Calculated properties

With PBE, we obtain for W$_2$CuLi$_2$O$_8$ in P$\bar{1}$ (uniaxial [100] strain of -3%) an electron effective mass of 1.09 m_e.
Calculations on TlGeI$_3$ in R3m with r²SCAN yield an electron effective mass of 0.33 m_e.
With GLLB-SC, we obtain for HfGe$_4$SiN$_8$ in R3m an electron effective mass of 0.22 m_e.
Calculations on SnTi$_2$PbO$_6$ in P4mm with r²SCAN (remark: doubtful) yield an electron effective mass of 1.04 m_e.
Calculations on an isolated sheet of PbSeO$_3$ (+3% in-plane biaxial strain) with WC yield an electron effective mass of 1.01 m_e.
Calculations on ordered Mg$_{0.75}$Zn$_{0.25}$O in Imm2 (uniaxial [100] strain of -1%) with PBEsol yield an electron effective mass of 0.30 m_e.
Calculations on HfBa$_2$Si$_2$O$_8$ in P4bm with LDA yield an electron effective mass of 0.49 m_e.
With LDA, we obtain for Ga$_2$B$_2$N$_3$As in Pmm2 (pressure: 2 GPa) an electron effective mass of 0.34 m_e.
With LDA, we obtain for Zn$_2$HgS$_3$ in P3m1 (biaxially strained by +1% in the (0001) plane) an electron effective mass of 0.10 m_e.
With BLYP, we obtain for AlScGaInO$_6$ in Cm an electron effective mass of 0.34 m_e.
With AM05, we obtain for LiCa2LaTi4O12 in I4/mmm (remark: doubtful) an electron effective mass of 0.54 m_e.
With LDA, we obtain for ordered Ga$_{0.75}$Al$_{0.25}$P$_{0.75}$As$_{0.25}$ in Cm (biaxially strained by +3% in the (001) plane) an electron effective mass of 0.22 m_e.
Calculations on MoBr$_6$ in Im$\bar{3}$m with r²SCAN yield an electron effective mass of 1.66 m_e.
With LDA, we obtain for Bi6Se2Te7 in C2/m an electron effective mass of 0.11 m_e.
With r²SCAN, we obtain for AgLi$_5$Cl$_6$ in P$\bar{3}$m1 an electron effective mass of 0.81 m_e.
Calculations on Be$_2$SbI in P3m1 with PBE+D3(BJ) (remark: doubtful: the gap is so narrow that the bands may be inverted) yield an electron effective mass of 0.27 m_e.
With PBEsol, we obtain for Al$_2$GaIn$_3$N$_6$ in P3m1 (P3m1 ordering, 12% unlike pairs) an electron effective mass of 0.10 m_e.
Calculations on Cd$_5$MgS$_3$Se$_3$ in P3m1 with r²SCAN yield an electron effective mass of 0.14 m_e.
With LDA, we obtain for SnTiPb$_2$O$_6$ in Pmm2 an electron effective mass of 0.57 m_e.
With revPBE+D3(BJ), we obtain for MgCaLi$_2$P$_2$O$_8$ in P$\bar{3}$ an electron effective mass of 0.51 m_e.
With LDA, we obtain for In2PBr in P-6m2 (remark: doubtful) an electron effective mass of 0.51 m_e.
With PBE, we obtain for ZrTi3O8 in Cmmm (+3% shear strain between [100] and [010]) an electron effective mass of 0.94 m_e.
Calculations on ilmenite SnCdO$_3$ in R$\bar{3}$ (biaxially strained by -1.5% in the (0001) plane) with PBEsol+D3 yield an electron effective mass of 0.16 m_e.
With r²SCAN, we obtain for B1 MgO (uniaxial [111] strain of +2%) an electron effective mass of 0.35 m_e.
Calculations on ScGa2AlO6 in R3 (-1.5% biaxial strain in the (0001) plane) with MS2 yield an electron effective mass of 0.37 m_e.
With AM05, we obtain for ordered ZnS$_{0.5}$Se$_{0.5}$ in P$\bar{4}$m2 an electron effective mass of 0.14 m_e.
Calculations on cubic perovskite CsCdF3 in Pm-3m (+3% biaxial strain in the (111) plane, other dimensions held) with PBEsol yield an electron effective mass of 0.40 m_e.
With PBEsol, we obtain for ordered Hf$_{0.25}$Zr$_{0.5}$Ti$_{0.25}$O$_2$ in Pm (uniaxial [100] strain of +2.4%) an electron effective mass of 1.13 m_e.
Calculations on Ti$_2$ZrSr$_3$O$_9$ in P4/mmm (biaxially strained by +1% in the (110) plane) with PBEsol yield an electron effective mass of 0.62 m_e.
With PBE, we obtain for AlIn$_2$As$_3$ in Pm (uniaxial [100] strain of -2.4%) (remark: doubtful: the gap is so narrow that the bands may be inverted) an electron effective mass of 0.03 m_e.
With PBEsol, we obtain for Ag2LiScCl6 in Fm-3m an electron effective mass of 0.34 m_e.
With r²SCAN, we obtain for ordered W$_{0.75}$Mo$_{0.25}$O$_3$ in I4mm (pressure: 6 GPa) (remark: doubtful) an electron effective mass of 0.26 m_e.